Calculated properties

When Ni_Ag (site 2 of 5) in Ag5CuSn2 [Fmm2, No. 42] (1 in 20) is calculated with PBEsol, the DOS near EF (about ±0.4 eV) is 0.301 states/eV per atom.

We ran r2SCAN+SOC on a neutral Pd vacancy in V3PdCu [I4mm] (25-atom cell) and found that its DOS near EF (about ±0.4 eV) is 0.878 states/eV per atom.

When AgCu3 [P4/mmm, No. 123] is calculated with r²SCAN, the lattice constant a is 2.694 angstrom, the c lattice constant is 7.138 angstrom, the density ρ is 9.567 g/cm^3, the mean nearest-neighbour (NN) spacing is 2.542 angstrom and the shortest nearest-neighbor distance is 2.492 angstrom.

We ran r2SCAN+SOC on L12 Pt3Sn and found that its DOS near EF (about ±0.2 eV) is 0.334 states/eV per atom and its mean carrier speed at the Fermi energy is 2.593 10⁵ m/s.